First-principles data

Within WC, HfZrMo4N6 (P3m1) is found to have a density of states within about 0.4 eV of the Fermi level of 0.390 states/eV per atom.

Within r2SCAN, WHf3O8 (Cmmm) (remark: doubtful) is found to have a density of states within about 0.4 eV of the Fermi level of 0.504 states/eV per atom.

ZrTi7N8 (C2/m) (+0.5% biaxial strain in the (001) plane) was studied in AM05, where its density of states within about 0.4 eV of the Fermi level equals 0.401 states/eV per atom.

Ta4InTe4Se4 (F-43m) was studied in LDA (remark: doubtful), where its density of states within about 0.4 eV of the Fermi level equals 0.421 states/eV per atom.

Within PBE, Ti2CdSi (Pmmm) is found to have a density of states within about 0.4 eV of the Fermi level of 0.857 states/eV per atom.

Within PBE, Co5Rh (Pmm2) (on the lattice of Ru5Rh) is found to have a density of states within about 0.4 eV of the Fermi level of 1.298 states/eV per atom, a spin polarisation near the Fermi level of -61.95 % and a largest spin moment on one atom of 1.957 μB.

NbMoSe4 (Pmma) (at 2 GPa) was studied in r2SCAN+rVV10 (remark: doubtful), where its density of states within about 0.4 eV of the Fermi level equals 0.468 states/eV per atom.

Within LDA, TiMn4Al8 (I4/mmm) is found to have a density of states within about 0.4 eV of the Fermi level of 0.759 states/eV per atom.

NbCo2 (P6_3/mmc) was studied in r2SCAN, where its density of states within about 0.4 eV of the Fermi level equals 1.268 states/eV per atom, its spin polarisation near the Fermi level equals -11.92 % and its largest spin moment on one atom equals 1.580 μB.

WReS4 (P-3m1) was studied in r2SCAN (remark: doubtful), where its density of states within about 0.4 eV of the Fermi level equals 0.425 states/eV per atom.

CrWMoO9 (P2/m) was studied in PBE, where its density of states within about 0.4 eV of the Fermi level equals 0.273 states/eV per atom.

Mo3W5N8 (Cm) was studied in LDA, where its density of states within about 0.4 eV of the Fermi level equals 0.391 states/eV per atom.

WTiO4 (Pmn21) was studied in r2SCAN, where its density of states within about 0.4 eV of the Fermi level equals 0.407 states/eV per atom.

W2ReS6O3 (Cmmm) was studied in PBE, where its density of states within about 0.4 eV of the Fermi level equals 0.362 states/eV per atom.

Within vdW-DF, TaMo3S8 (Imm2) (-1% uniaxial strain along [001]) (remark: doubtful) is found to have a density of states within about 0.4 eV of the Fermi level of 0.243 states/eV per atom.

HfWVC3 (P-3m1) (under an applied pressure of 15 GPa) was studied in SCAN, where its density of states within about 0.4 eV of the Fermi level equals 0.380 states/eV per atom.